Compound & Symmetry & Case & Theory & Remark & Result \\
\hline
monoclinic Pb$_{8}$Se$_{3}$TeS$_{4}$ & Pm & - & r2SCAN & - & calculated density 7.750 g/cm^3; mean distance to the closest neighbouring atom 2.977 Å; unit-cell parameter a 8.660 Å; unit-cell parameter b 6.159 Å; unit-cell edge length c 9.656 Å; lattice parameter β (conventional cell) 116.6 degrees \\
monoclinic Ba$_{2}$Zr$_{3}$O$_{8}$ & C2/m & $\mathrm{Li_{i}}^{×}$, 26-atom simulation cell & r2SCAN & - & displacement d$_{max}$ of the most displaced host atom 0.229 Å \\
Ti3Te4 & C2/m & - & r2SCAN & - & shortest interatomic distance 2.706 Å \\
monoclinic Ca$_{3}$Ir$_{2}$Si$_{4}$ & C2/m & $\mathrm{Ir_{Si}}^{×}$ (next to 3 Ir), 27-atom simulation cell & TASK & - & electronic DOS in a window of about ±0.4 eV centered on the Fermi energy 0.384 states/eV per atom \\
hexagonal Ti$_{6}$CoSe$_{2}$(10$\bar{1}$0) & P$\bar{6}$2m & 11.9-Å-thick slab & PBEsol+DMFT & - & theoretical bandgap 0.0 eV \\
PuNiC2 & Amm2 & - & r2SCAN & - & electronic DOS in a window of about ±0.4 eV centered on the Fermi energy 0.834 states/eV per atom; spin polarization near E$_{F}$ 63.35 %; maximum site-projected spin moment 4.681 Bohr magnetons \\
MgZn3SeSTe2 & C2 & - & r2SCAN & - & E$_{form}$ -0.8 eV per atom \\
orthorhombic K$_{2}$Pd$_{3}$Te$_{4}$(001) & Fmmm & 20.2-Å-thick slab & r2SCAN+SOC & doubtful: it includes the strain energy of another functional's geometry & surface energy per unit area 0.1 J m-2 \\
tetragonal Co$_{2}$ZnAl$_{3}$(101) & P4/mmm & 8.2-Å-thick slab & HSE06 & doubtful: it includes the strain energy of another functional's geometry & surface energy per unit area 1.8 J m-2 \\
NbCo4Al & F-43m & V substituting for Nb, 1 in 4 & PBEsol & - & electronic DOS in a window of about ±0.4 eV centered on the Fermi energy 1.263 states/eV per atom; maximum site-projected spin moment 0.459 Bohr magnetons \\
hexagonal ordered W$_{0.5}$Mo$_{0.5}$Ge(11$\bar{2}$0) & P$\bar{6}$m2 & 6.3-Å-thick slab & r2SCAN & - & surface energy per unit area 2.2 J m-2 \\
trigonal NbS (niobium(II) sulfide) & P3m1 & $\mathrm{Ni_{Nb}}$, 1/18 substitution & r2SCAN & - & electronic DOS in a window of about ±0.4 eV centered on the Fermi energy 0.528 states/eV per atom \\